Ta6IrSb (Pm-3) was studied in r²SCAN, where its NN Ta–Ta separation equals 2.56 angstrom, its dNN(Ta–Ir) equals 2.90 angstrom and its dNN(Ta–Sb) equals 2.92 angstrom.

Au2 Ba2 Mg1 (Ibam, no. 72) was studied in r²SCAN, where its dNN(Mg–Au) equals 2.79 angstrom and its dNN(Ba–Au) equals 3.23 angstrom.

Within r²SCAN+rVV10, Br8 Ge2 K1 Sb1 (P1̄, no. 2) is found to have a dNN(Ge–Br) of 2.47 angstrom, a dNN(Sb–Br) of 2.79 angstrom and a dNN(K–Br) of 3.16 angstrom.

YCr2Si2C (P4/mmm) was studied in r²SCAN, where its dNN(Cr–C) equals 1.97 angstrom, its NN Si–Si separation equals 2.38 angstrom and its dNN(Y–C) equals 2.67 angstrom.

Within r²SCAN+rVV10, C₁₆H₁₆ClNO₂S (P1̄, no. 2) is found to have a dNN(H–N) of 1.01 angstrom, a dNN(C–H) of 1.08 angstrom, a NN C–C separation of 1.35 angstrom, a dNN(C–N) of 1.36 angstrom, a dNN(O–S) of 1.45 angstrom and a dNN(C–Cl) of 1.74 angstrom.

Rh5 Si4 Sr2 (Fmmm, no. 69) was studied in r²SCAN, where its dNN(Rh–Si) equals 2.36 angstrom and its dNN(Sr–Si) equals 3.30 angstrom.

Within r²SCAN, Ba3 Ca1 O9 Re2 (P3̄m1, no. 164) is found to have a dNN(Re–O) of 1.91 angstrom, a dNN(Ca–O) of 2.26 angstrom and a dNN(Ba–O) of 2.87 angstrom.

Li1 O4 Se1 Tl1 (P6₃, no. 173) was studied in r²SCAN, where its dNN(Se–O) equals 1.64 angstrom, its dNN(Li–O) equals 1.93 angstrom and its dNN(Tl–O) equals 2.84 angstrom.

Within r²SCAN, Rh3PtSn4 (Pm) is found to have a dNN(Rh–Sn) of 2.62 angstrom and a dNN(Pt–Sn) of 2.70 angstrom.

Fe2Ni8Ir (C2/m) was studied in r²SCAN, where its dNN(Fe–Ni) equals 2.44 angstrom, its NN Ni–Ni separation equals 2.47 angstrom and its dNN(Ni–Ir) equals 2.53 angstrom.

Within r²SCAN, Ca4 H2 O11 Si3 (Ama2, no. 40) is found to have a dNN(H–O) of 0.96 angstrom, a dNN(Si–O) of 1.59 angstrom and a dNN(Ca–O) of 2.25 angstrom.

Cs2TiCl2F4 (C2/m) was studied in r²SCAN+rVV10, where its dNN(Ti–F) equals 1.86 angstrom, its dNN(Ti–Cl) equals 2.38 angstrom and its dNN(Cs–F) equals 3.17 angstrom.

Cl4 F1 Ga1 K2 (P4/mmm, no. 123) was studied in r²SCAN+rVV10, where its dNN(Ga–F) equals 1.98 angstrom, its dNN(Ga–Cl) equals 2.34 angstrom and its dNN(K–Cl) equals 3.19 angstrom.

Within r²SCAN, Ga2 La3 Ni7 (R3̄m, no. 166) is found to have a dNN(Ni–Ga) of 2.42 angstrom, a NN Ni–Ni separation of 2.51 angstrom, a dNN(La–Ga) of 3.03 angstrom and a dNN(La–Ni) of 3.03 angstrom.

Au3 Cu1 Pd12 (P4/mmm, no. 123) was studied in r²SCAN, where its dNN(Pd–Cu) equals 2.69 angstrom, its NN Pd–Pd separation equals 2.69 angstrom and its dNN(Pd–Au) equals 2.78 angstrom.

N4 O2 Sr3 Ta2 (I4/mmm, no. 139) was studied in r²SCAN, where its dNN(Ta–O) equals 1.91 angstrom, its dNN(Ta–N) equals 2.05 angstrom, its dNN(Sr–O) equals 2.51 angstrom and its dNN(Sr–N) equals 2.71 angstrom.

Within r²SCAN, ordered LaIn₁.₅Ga₀.₅ (Pmm2, no. 25) is found to have a dNN(In–Ga) of 2.61 angstrom, a NN In–In separation of 2.73 angstrom, a dNN(La–In) of 3.41 angstrom and a dNN(La–Ga) of 3.44 angstrom.

Within r²SCAN, Ba1 Ga3 Mn1 (Pm3̄m, no. 221) is found to have a dNN(Mn–Ga) of 2.41 angstrom and a dNN(Ba–Ga) of 3.41 angstrom.

Within r²SCAN, Cu1 Pt4 Sn3 Sr2 (P4̄m2, no. 115) is found to have a dNN(Pt–Sn) of 2.63 angstrom, a dNN(Pt–Cu) of 2.64 angstrom and a dNN(Sr–Pt) of 3.45 angstrom.

Within r²SCAN, Ag2Zn2Ga (P4/mbm) is found to have a dNN(Ag–Zn) of 2.62 angstrom and a NN Ga–Ga separation of 2.78 angstrom.

Within r²SCAN+rVV10, La4 Sr1 Te6 (Cmcm, no. 63) is found to have a dNN(La–Te) of 3.14 angstrom and a dNN(Sr–Te) of 3.28 angstrom.

hafnium indium carbide (Hf₂InC) (R3̄m, no. 166) was studied in r²SCAN, where its dNN(Hf–C) equals 2.27 angstrom and its dNN(Hf–In) equals 3.13 angstrom.

Al1 Co2 Ir2 Zn1 Zr2 (P4̄m2, no. 115) was studied in r²SCAN, where its dNN(Ir–Al) equals 2.67 angstrom, its dNN(Zr–Ir) equals 2.67 angstrom, its dNN(Zr–Co) equals 2.69 angstrom and its dNN(Co–Zn) equals 2.70 angstrom.

Ag1 Mg2 Sc1 (Cmcm, no. 63) was studied in r²SCAN, where its dNN(Mg–Ag) equals 2.79 angstrom and its dNN(Sc–Ag) equals 2.88 angstrom.

Within r²SCAN, As3 Ge1 S2 Sc6 (C2/m, no. 12) is found to have a dNN(Sc–S) of 2.67 angstrom, a dNN(Sc–As) of 2.68 angstrom and a dNN(Sc–Ge) of 2.68 angstrom.

Within r²SCAN, Ge2 Nb1 Ni9 (P4/mmm, no. 123) is found to have a dNN(Ni–Ge) of 2.48 angstrom, a NN Ni–Ni separation of 2.50 angstrom and a dNN(Nb–Ni) of 2.53 angstrom.

Within r²SCAN, H4 Np2 S1 (R3̄m, no. 166) is found to have a dNN(Np–H) of 2.23 angstrom and a dNN(H–S) of 2.89 angstrom.

Within r²SCAN, Ce4ON3 (Cmmm) is found to have a dNN(Ce–N) of 2.52 angstrom and a dNN(Ce–O) of 2.55 angstrom.

Y2ScCu (Imm2) was studied in r²SCAN, where its dNN(Sc–Cu) equals 2.69 angstrom and its dNN(Y–Cu) equals 2.97 angstrom.

Fr3CoF7 (Pbam) was studied in r²SCAN+U, where its dNN(Co–F) equals 1.79 angstrom and its dNN(Fr–F) equals 3.07 angstrom.

Within r²SCAN, Ba5 Ga2 Mg1 (I4/mcm, no. 140) is found to have a NN Ga–Ga separation of 2.54 angstrom, a dNN(Ba–Ga) of 3.53 angstrom and a dNN(Ba–Mg) of 3.87 angstrom.

Al3 Eu2 Ni2 (C2/m, no. 12) was studied in r²SCAN, where its dNN(Ni–Al) equals 2.46 angstrom and its dNN(Eu–Ni) equals 2.87 angstrom.